First-principles data

Q: What does VASP (PBEsol with hybrid band edges) give for ZnSe doped to 10^15.87 cm⁻³ with nitrogen and grown at 1000 °C with the anion chemical potential a fraction 1 of the way from the anion-poor to the anion-rich limit?
A: The log10 of the p-type carrier density in 1/cm³ is 15.39, the log10 concentration at the solubility limit (at./cm³) is 13.37 and the chemical-potential supersaturation is 0.517 eV.

Q: What does r²SCAN-D4 give for copper bound at the aluminum site in silica of OFF topology with 4 Ge?
A: The CO binding strength is 147 kJ/mol, the N2 binding strength is 71.5 kJ/mol, the CO2 binding strength is 44.7 kJ/mol and the maximum free sphere diameter D_f is 5.8 Å.

Task: estimate the r2SCAN meta-GGA result for Mg(IO3)2 [P21].
Answer: energy above the convex hull of competing phases -116 meV atom⁻¹

Task: estimate the DFT code (PBEsol) result for Si: silicon with 3 O added and 1 Si removed, structure 070cae.
Answer: E_rel (start = 0) 0.10 eV